Computed values

- Fe-Pd-Ni compound Fe₂Pd₃Ni (space group C2/m): DFT-PBEsol volume 13.0 Å³/atom
- tavorite LiFeSO4F (space group P-1), neutral S vacancy, 32-atom cell, from the pure elements: hybrid DFT (HSE06) (remark: doubtful: it includes the strain energy of another functional's geometry) formation enthalpy 7.60 eV
- CaSrSiO₄ (space group P2₁/m), neutral lithium interstitial (Liᵢ), 28-atom simulation cell: DFT (r2SCAN) theoretical maximum bandgap in the neighbourhood of the Fermi energy 5.184 eV, theoretical energy of the lowest unoccupied state relative to the highest occupied state 0.000 eV
- Ba₃Ti₂O₇ (barium titanium oxide) (space group I4/mmm): DFT-PBEsol volume 14.1 Å³/atom
- La-Ag-Cu compound La₂AgCu (space group Pmn2₁), (010) facet, 22.4 Å thick film: DFT (r2SCAN) γ_surf 0.97 J/m²
- CaB₂C₂ (space group I4/mcm), indium dopant on a calcium site (InCa), 1 of 8 replaced: hybrid DFT (HSE06) (remark: doubtful: it includes the strain energy of another functional's geometry) substitution energy 4.58 eV
- ZrWN₂ (zirconium tungsten nitride) (space group P6̄), hafnium dopant on a zirconium site (HfZr) (3-fold site), 16.7% Hf doping: DFT (LDA) density of states N(E) averaged over approximately E_F ± 0.4 eV 0.172 states/eV per atom
- NiSe₂ (nickel selenide) (space group P3̄m1), freestanding sheet, layer count 3: LDA (VWN) density of states N(E) averaged over approximately E_F ± 0.2 eV 0.521 states/eV per atom
- Tl2Pb2Se3 (space group C2/m), (110) surface, 12.4 Å film: GAM VBM depth below vacuum 4.38 eV
- Pt-Ag-Bi compound PtAgBi₂ (space group P3̄m1), (101̄0) facet, 3.8 Å thick film: DFT-PBEsol (remark: doubtful) workfunction 4.34 eV
- SnCd₂S₂Se (112̄0) surface (space group P3m1), 9.9 Å thick film: r2SCAN+D3(BJ) VBM depth below vacuum 4.69 eV
- Mg-Pt-In compound MgPt₂In, (100)-oriented film, film thickness ca. 8 Å, Miller indices {110} referred to the underlying tetragonal lattice: MS-PBEl workfunction 4.13 eV
- rock-salt TiN (space group Fm3̄m), gallium dopant on a titanium site (GaTi), 1 of 16 replaced: vdW-DF3-opt2 density of states N(E) averaged over approximately E_F ± 0.4 eV 0.392 states/eV per atom
- Pt-Pb compound PtPb₂ (space group I4/mcm), silver dopant on a lead site (AgPb), 1 of 16 replaced: hybrid DFT (HSE06) (remark: doubtful: it includes the strain energy of another functional's geometry) substitution energy 0.23 eV
- In₅PAs₂Sb₂ (100) surface (space group I4̄m2), 8.8 Å thick film: DFT-PBEsol theoretical lowest direct bandgap 0.618 eV
- Fe₄IrCoGe₂ (iron iridium cobalt germanide) (space group P4̄m2), arsenic dopant on a germanium site (AsGe), 1 of 8 replaced: DFT-PBEsol density of states N(E) averaged over approximately E_F ± 0.4 eV 0.686 states/eV per atom, electron spin polarization in an energy window around E_F -20.60 %, maximum atom-resolved spin moment 2.752 μ_B
- CsSrSb (cesium strontium antimonide) (space group P4/nmm): hybrid DFT (HSE06) theoretical energy gap 1.88 eV
- Mg₃HgS₄ (magnesium mercury sulfide) (space group Cmmm), neutral mercury on the sulfur site (HgS) (next to 2 Hg and 4 Mg), 32-atom simulation cell: hybrid DFT (HSE06) theoretical maximum bandgap in the neighbourhood of the Fermi energy 1.107 eV, theoretical energy of the lowest unoccupied state relative to the highest occupied state 0.185 eV
- SrPbTi₂O₆ (strontium lead titanium oxide) (space group C2/m), neutral strontium vacancy (VSr), 40-atom simulation cell: vdW-DF-cx theoretical maximum bandgap in the neighbourhood of the Fermi energy 1.276 eV, theoretical energy of the lowest unoccupied state relative to the highest occupied state 1.276 eV; vs experiment: Pb0.5Sr0.5TiO3 (alloy): optical gap = 3.55 eV (film)
- Ni₂Nb₂GeSi (010) surface (space group Pmc2₁), 14.2 Å thick film: hybrid DFT (HSE06) density of states N(E) averaged over approximately E_F ± 0.2 eV 0.532 states/eV per atom
- Hf₂Zr₂VS₁₀ (hafnium zirconium vanadium sulfide) (space group C2/m), neutral hafnium on the zirconium site (Hf_Zr), 30-atom simulation cell: PBEsol+DMFT largest persistent d-electron local moment in the paramagnet 1.030 μ_B, max. instantaneous d moment 1.919 μ_B
- Ba₂OHI (100) surface (space group C2/m), 12.2 Å thick film: hybrid DFT (HSE06) z_max − z_min of the slab's atomic positions 10.19 Å, shortest interatomic distance d_min 2.429 Å
- Ca-Pt-In-Ga compound Ca₂Pt₃InGa₄ (space group P4̄m2), neutral indium on the calcium site (InCa), 30-atom simulation cell: r2SCAN+SOC density of states N(E) averaged over approximately E_F ± 0.4 eV 0.418 states/eV per atom
- Hf5CuPb3 (space group P63/mcm), Sb substituting for Pb, 1 in 12: SG4 (remark: doubtful: it includes the strain energy of another functional's geometry) substitution energy -1.28 eV
- Pd₆Ag₂B (palladium silver boride) (space group Fm3̄m): AM05 (remark: doubtful) density of states N(E) averaged over approximately E_F ± 0.4 eV 0.554 states/eV per atom
- RbCl₂F (space group P4/mmm), neutral chlorine vacancy (VCl), 32-atom simulation cell: hybrid DFT (HSE06) (remark: doubtful: two programs disagree under PBEsol) maximum atom-resolved spin moment 0.540 μ_B
- InGa₃As₄ (indium gallium arsenide) (space group Pm): PBEsol+D3 theoretical energy of the lowest unoccupied state relative to the highest occupied state 0.018 eV
- YbAu₂Si₂ (ytterbium gold silicide), (100)-oriented film, about 11 Å thick, with nickel in place of the outermost gold: DFT (r2SCAN) (remark: 4f levels left out) theoretical energy gap 0.00 eV
- CoTaNbSe₆ (cobalt tantalum niobium selenide) (space group Cm): r2SCAN+rVV10 average nearest-neighbor distance around Ta (CN = 7) 2.626 Å, average nearest-neighbor distance around Nb (CN = 7) 2.631 Å
- cubic pyrochlore Ta₂Ca₂O₇, silver dopant on a calcium site (AgCa), 1 of 8 replaced: DFT-PBEsol total magnetization of the cell 1 μ_B, maximum atom-resolved spin moment 0.377 μ_B
- CsBF4 (space group Pnma): DFT (LDA) theoretical lowest direct bandgap 7.290 eV
- KNaPdSe₂ (potassium sodium palladium selenide) (space group Cmc2₁): HISS theoretical lowest direct bandgap 2.757 eV, hole effective mass m_h* harmonically averaged over directions 0.982 m0